Computed values

compound & system & functional & conduction band minimum below the vacuum level [eV] \\
\hline
ordered SnSe$_{0.5}$Te$_{0.5}$ & 2D slab & HSE03 & 3.5 \\